Simulation summary

HSE06 on r2SCAN geometries gives an ordered alloy with Ge on 1 of 32 Si sites in Si (Fd-3m) (neutral Si31Ge cell of symmetry I-43m, in shear on (111) along [11-2], other stresses relaxed) (remark: not checked against measurements; a rough estimate, from a coarse k-mesh; earlier instabilities weren't tested) a theoretical strength in shear τth (estimated at the strain of the r²SCAN stress peak) of 9.63 GPa.
PBEsol predicts that an ordered substitutional alloy with C occupying 1/8 of the N sites in aluminum nitride (AlN) (P6₃mc) (wurtzite structure, neutral Al8N7C cell of symmetry Cm, in shear on (10-10) along [-12-10], other stresses relaxed) (remark: not checked against measurements; the magnetic moment jumps along the path; the cell distorts with no load, and only one orientation of that was followed; earlier instabilities weren't tested) has an ideal shear strength (ISS) taken as the first peak in true stress of 13.6 GPa, an engineering shear strain at peak shear stress of 21 % and a relative change in ideal shear strength τ_max vs. the pure host of -19.0 %.
RPBE gives lithium tantalate (LiTaO₃) (R3c) (LiNbO₃-type phase, under pure shear stress on (0001) along [2-1-10]) (remark: the same calculation in r2SCAN missed its lab check) an ideal shear strength (ISS) taken as the first peak in true stress of 4.77 GPa.
RPBE predicts that silicon carbide (SiC) (F-43m) (pure shear stress on the (111) plane in the [-1-12] direction) (remark: the same calculation in r2SCAN missed its lab check) has an ideal shear strength (ISS) taken as the first peak in true stress of 47.1 GPa.
PBEsol predicts that molybdenum (Mo) (Im-3m) (pure shear stress on the (112) plane in the [11-1] direction) (remark: the same calculation in r2SCAN missed its lab check; in r2SCAN an instability sets in before the peak) has an ideal shear strength (ISS) taken as the first peak in true stress of 22.3 GPa.
HSE06 on r2SCAN geometries predicts that magnesium oxide (MgO) (Fm-3m) (pure shear stress on the (001) plane in the [100] direction) (remark: the same calculation in r2SCAN missed its lab check) has a theoretical strength in shear τth (estimated at the strain of the r²SCAN stress peak) of 28.9 GPa.
r2SCAN gives an ordered substitutional alloy with B occupying 1/8 of the Ga sites in gallium arsenide (GaAs) (F-43m) (neutral Ga₇BAs₈ supercell, space group F-43m, (111)[11-2] shear, all other stress components relaxed) (remark: not checked against measurements; earlier instabilities weren't tested) an ideal shear strength (ISS) taken as the first peak in true stress of 6.52 GPa, an engineering shear strain at peak shear stress of 31.5 % and a relative change in ideal shear strength τ_max vs. the pure host of 2.5 %.
r2SCAN predicts that copper (Cu) (Fm-3m) (pure shear stress on the (001) plane in the [100] direction) (remark: this method missed its lab check) has an ideal shear strength (ISS) taken as the first peak in true stress of 7.04 GPa and a theoretical strength as a fraction of the shear modulus (τth/μ) of 0.077.
PBEsol gives titanium nitride (TiN) (Fm-3m) (pure shear stress on the (111) plane in the [-1-12] direction) (remark: the same calculation in r2SCAN missed its lab check; in r2SCAN an instability sets in before the peak) an ideal shear strength (ISS) taken as the first peak in true stress of 32.2 GPa.
PBEsol gives ZrN (Fm-3m) (in shear on (111) along [11-2], other stresses relaxed) (remark: the same calculation in r2SCAN missed its lab check; in r2SCAN an instability sets in before the peak) an ideal shear strength (ISS) taken as the first peak in true stress of 44.2 GPa.
RPBE gives tantalum nitride (TaN) (P-6m2) (structure type WC, shear plane (0001), shear direction [1-100], constant 8 GPa confining pressure, otherwise relaxed, stress and strain zeroed after hydrostatic loading) (remark: not checked against measurements) an ideal shear strength (ISS) taken as the first peak in true stress of 27.6 GPa and an engineering shear strain at peak shear stress of 15.6 %.
r2SCAN gives rhodium (Rh) (Fm-3m) (pure shear stress on the (111) plane in the [11-2] direction) (remark: this method missed its lab check) an ideal shear strength (ISS) taken as the first peak in true stress of 12.4 GPa and a theoretical strength as a fraction of the shear modulus (τth/μ) of 0.086.
r2SCAN predicts that iridium (Ir) (Fm-3m) (pure shear stress on the (111) plane in the [1-10] direction) (remark: this method missed its lab check; in r2SCAN an instability sets in before the peak) has an ideal shear strength (ISS) taken as the first peak in true stress of 22.5 GPa and a theoretical strength as a fraction of the shear modulus (τth/μ) of 0.105.
PBEsol gives LiNbO3 (R3c) (LiNbO3-type structure, in shear on (0001) along [2-1-10], other stresses relaxed) (remark: the same calculation in r2SCAN missed its lab check) an ideal shear strength (ISS) taken as the first peak in true stress of 6.94 GPa.
RPBE predicts that Ge (Fd-3m) (under a constant hydrostatic pressure of 8 GPa, in shear on (111) along [11-2], other stresses relaxed, stress and strain counted from the hydrostatic state) (remark: not checked against measurements) has an ideal shear strength (ISS) taken as the first peak in true stress of 4.47 GPa and an engineering shear strain at peak shear stress of 21 %.
RPBE gives gold (Au) (Fm-3m) (pure shear stress on the (110) plane in the [001] direction) (remark: the same calculation in r2SCAN missed its lab check; in r2SCAN an instability sets in before the peak) an ideal shear strength (ISS) taken as the first peak in true stress of 1.96 GPa.
RPBE gives zinc oxide (ZnO) (P6₃mc) (wurtzite, (10-10)[0001] shear, all other stress components relaxed) (remark: the same calculation in r2SCAN missed its lab check; in r2SCAN an instability sets in before the peak; the crystal gives way abruptly) an ideal shear strength (ISS) taken as the first peak in true stress of 11.3 GPa.
PBEsol gives gallium nitride (GaN) (P6₃mc) (wurtzite, (11-22)[11-2-3] shear, all other stress components relaxed) (remark: the same calculation in r2SCAN missed its lab check) an ideal shear strength (ISS) taken as the first peak in true stress of 20.9 GPa.
r2SCAN predicts that silica (SiO₂) (P3₁21) (low-quartz structure, shear plane (10-11), shear direction [-12-10], all other stresses zero) (remark: this method missed its lab check; the functionals may not fail in the same way; the indices depend on the axes' setting, which may be turned 180° about c from the usual one) has an ideal shear strength (ISS) taken as the first peak in true stress of 19.4 GPa and a theoretical strength as a fraction of the shear modulus (τth/μ) of 0.336.
r2SCAN gives molybdenum disilicide (MoSi₂) (I4/mmm) (C11b phase, pure shear stress on the (013) plane in the [100] direction) (remark: this method missed its lab check) an ideal shear strength (ISS) taken as the first peak in true stress of 30.4 GPa and a theoretical strength as a fraction of the shear modulus (τth/μ) of 0.145.
r2SCAN predicts that tungsten (W) (Im-3m) (pure shear stress on the (123) plane in the [-1-11] direction) (remark: this method missed its lab check) has an ideal shear strength (ISS) taken as the first peak in true stress of 18.9 GPa and a theoretical strength as a fraction of the shear modulus (τth/μ) of 0.109.
RPBE gives gallium oxide (Ga₂O₃) (C2/m) (β-Ga₂O₃ prototype, setting b < c < a, β = 104°, shear in the (100)[001] slip system, other σij = 0) (remark: the same calculation in r2SCAN missed its lab check; the crystal gives way abruptly) an ideal shear strength (ISS) taken as the first peak in true stress of 12.3 GPa.
HSE06 on r2SCAN geometries predicts that silicon nitride (Si₃N₄) (P6₃/m) (β-Si₃N₄-type phase, (10-10)[-12-10] slip system, shear with all other strains free to relax) (remark: the same calculation in r2SCAN missed its lab check) has a theoretical strength in shear τth (estimated at the strain of the r²SCAN stress peak) of 28.1 GPa.
PBEsol predicts that ruthenium aluminide (RuAl) (Pm-3m) (relaxed shear on the (110) plane in the [001] direction at a fixed hydrostatic pressure of −2 GPa, stress and strain measured from equilibrium at that pressure) (remark: not checked against measurements; in r2SCAN an instability sets in before the peak) has an ideal shear strength (ISS) taken as the first peak in true stress of 17.9 GPa and an engineering shear strain at peak shear stress of 22.5 %.
HSE06 on r2SCAN geometries gives InP (F-43m) (in shear on (111) along [1-10], other stresses relaxed) (remark: the same calculation in r2SCAN missed its lab check) a theoretical strength in shear τth (estimated at the strain of the r²SCAN stress peak) of 6.00 GPa.
RPBE gives hafnium oxide (HfO₂) (P2₁/c) (shear along [00-1] on (110) with the remaining stresses relaxed, baddeleyite cell with a < b < c and β = 100°) (remark: the same calculation in r2SCAN missed its lab check) an ideal shear strength (ISS) taken as the first peak in true stress of 4.83 GPa.
PBEsol predicts that boron arsenide (BAs) (F-43m) (pure shear stress on the (111) plane in the [-1-12] direction) (remark: the same calculation in r2SCAN missed its lab check) has an ideal shear strength (ISS) taken as the first peak in true stress of 27.7 GPa.
r2SCAN gives tantalum (Ta) (Im-3m) (pure shear stress on the (112) plane in the [11-1] direction) (remark: this method missed its lab check; the functionals may not fail in the same way) an ideal shear strength (ISS) taken as the first peak in true stress of 4.74 GPa and a theoretical strength as a fraction of the shear modulus (τth/μ) of 0.084.
PBEsol gives aluminum (Al) (Fm-3m) (pure shear stress on the (111) plane in the [1-10] direction) (remark: the same calculation in r2SCAN missed its lab check; in r2SCAN an instability sets in before the peak) an ideal shear strength (ISS) taken as the first peak in true stress of 3.80 GPa.
r2SCAN predicts that scandium trialuminide (Al₃Sc) (Pm-3m) (L12 structure, in shear on (111) along [11-2], other stresses relaxed) (remark: this method missed its lab check) has an ideal shear strength (ISS) taken as the first peak in true stress of 7.26 GPa and a theoretical strength as a fraction of the shear modulus (τth/μ) of 0.086.
RPBE gives strontium titanate (SrTiO₃) (Pm-3m) (cubic perovskite, (001)[110] shear, remaining stress components relaxed) (remark: the same calculation in r2SCAN missed its lab check; in r2SCAN the structure is unstable, or nearly so, even before it's strained; earlier instabilities weren't tested) an ideal shear strength (ISS) taken as the first peak in true stress of 27.1 GPa.
RPBE gives calcium fluoride (CaF₂) (Fm-3m) (fluorite structure, (001)[100] shear, other stress components relaxed) (remark: the same calculation in r2SCAN missed its lab check; in r2SCAN an instability sets in before the peak) an ideal shear strength (ISS) taken as the first peak in true stress of 6.37 GPa.